First-principles data

Compound & Symmetry & Case & Theory & Remark & Result \\
\hline
delafossite PdCoO2 & - & Pd-site Rh, 14.3% Rh-doped & HISS & - & density of states within about 0.4 eV of the Fermi energy 0.072 states/eV per atom \\
hexagonal HfTiAsP & P-6m2, no. 187 & Hf-site Zr, 1 out of 8 & DFT-r2SCAN & - & density of states within about 0.4 eV of the Fermi energy 0.340 states/eV per atom \\
rhombohedral HfSnS2 & R-3m, no. 166 & neutral Sn vacancy defect, 36-atom simulation cell & DFT-HSE06 & - & density of states within about 0.4 eV of the Fermi energy 0.351 states/eV per atom \\
V3Ru & Fm-3m & neutral Ru vacancy, 32-atom cell & DFT-PBEsol & - & density of states within about 0.4 eV of the Fermi energy 0.913 states/eV per atom \\
tetragonal MgGa3 & I4/mmm, no. 139 & Ga-site Li (site 1 of 2), 6.67% Li-doped & DFT-r2SCAN & - & density of states within about 0.4 eV of the Fermi energy 0.336 states/eV per atom \\
monoclinic Cr15Sb & Cm, no. 8 & intermediate defect pair & MS0 & - & density of states within about 0.4 eV of the Fermi energy 0.809 states/eV per atom \\
monoclinic Cu5Se2O & P21/m, no. 11 & Se-site S, 1 out of 8 & DFT-PBEsol & - & density of states within about 0.4 eV of the Fermi energy 0.381 states/eV per atom \\
SnGe7 & Pm & - & rev-vdW-DF2 & - & density of states within about 0.4 eV of the Fermi energy 0.085 states/eV per atom \\
AlGa7P4As4 & P-1 & - & DFT-PBEsol & - & density of states within about 0.4 eV of the Fermi energy 0.376 states/eV per atom; highest Gamma-point phonon wavenumber of the calculated cell 301.7 cm-1; mixing energy relative to Al2PAs and Ga2PAs in the C2/m structure 5.643 meV/atom \\
cubic Pt7Cu & Fm-3m, no. 225 & Cu-site Co, 1 out of 4 & PBEsol+SOC & - & density of states within about 0.4 eV of the Fermi energy 1.164 states/eV per atom; net spin magnetic moment per cell 4.294 μ_B; largest on-site spin moment 2.119 μ_B; maximum absolute site-resolved orbital moment m_orb 0.066 μ_B \\
orthorhombic TiW3N4 & Imm2, no. 44 & - & MS-PBEl & - & density of states within about 0.4 eV of the Fermi energy 0.380 states/eV per atom \\
trigonal Ti3ZnCN & P-3m1, no. 164 & C-site Si, 1 out of 8 & DFT-r2SCAN & - & density of states within about 0.4 eV of the Fermi energy 0.435 states/eV per atom \\
A15 Nb3Al & - & - & DFT (LDA) & - & density of states within about 0.4 eV of the Fermi energy 1.240 states/eV per atom \\
tetragonal SrAl6 & P4/mmm, no. 123 & - & DFT-PBEsol & - & density of states within about 0.4 eV of the Fermi energy 0.316 states/eV per atom \\
orthorhombic SrLaNi10 & Pmmm, no. 47 & - & DFT-PBEsol & - & density of states within about 0.4 eV of the Fermi energy 1.352 states/eV per atom; spin polarization near the Fermi level -31.15 %; largest on-site spin moment 0.425 μ_B \\
orthorhombic TiTaIr2Co4 & Pmm2, no. 25 & neutral Co-on-Ti antisite, 32-atom simulation cell & DFT-PBEsol & - & density of states within about 0.4 eV of the Fermi energy 1.105 states/eV per atom; spin polarization near the Fermi level -3.89 %; net spin magnetic moment per cell 5.425 μ_B; largest on-site spin moment 1.760 μ_B \\
cubic Po3Se & Im-3m, no. 229 & - & r²SCAN+SOC & - & density of states within about 0.4 eV of the Fermi energy 0.581 states/eV per atom \\
triclinic V9Te8 & P1, no. 1 & - & BEEF-vdW & doubtful: the cells may differ in a second way, such as a distortion that only some of them made, so their differences needn't come from the stated change & density of states within about 0.4 eV of the Fermi energy 0.728 states/eV per atom \\
Ir2CoNi & I4/mmm & Zn substituting for Ni, 1 in 8 & r²SCAN+rVV10 & - & density of states within about 0.4 eV of the Fermi energy 1.002 states/eV per atom; spin polarization near the Fermi level 3.94 %; largest on-site spin moment 2.250 μ_B \\
trigonal NbTi5C6 & P-3m1, no. 164 & neutral C vacancy defect (site 2 of 3), 48-atom simulation cell & r²SCAN+D3(BJ) & - & density of states within about 0.4 eV of the Fermi energy 0.228 states/eV per atom \\
cubic Ta3Mo5 & Im-3m, no. 229 & neutral Mo vacancy defect (next to 8 Mo), 32-atom simulation cell & DFT-HSE06 & - & density of states within about 0.4 eV of the Fermi energy 0.563 states/eV per atom \\
Ru7Ir5 & P3m1 & Co substituting for Ru (site 4 of 7), 4.76% Co & DFT-r2SCAN & - & density of states within about 0.4 eV of the Fermi energy 0.872 states/eV per atom \\
tetragonal TaNi14Zn & P4/mmm, no. 123 & neutral interstitial O atom, 32-atom simulation cell & DFT-PBEsol & - & density of states within about 0.4 eV of the Fermi energy 1.315 states/eV per atom; spin polarization near the Fermi level -38.15 %; net spin magnetic moment per cell 9.4 μ_B; largest on-site spin moment 0.642 μ_B \\
tetragonal BiTeS2O & P4/nmm, no. 129 & neutral Te-on-Bi antisite, 40-atom simulation cell & DFT-r2SCAN & - & density of states within about 0.4 eV of the Fermi energy 0.167 states/eV per atom \\